When a $\mathrm{Li_{Si}}$ center in scheelite-type zirconium silicate (1 out of 4) is calculated with r2SCAN, the net spin magnetic moment per cell is 3 Bohr magnetons and the maximum atom-resolved spin moment is 0.606 Bohr magnetons.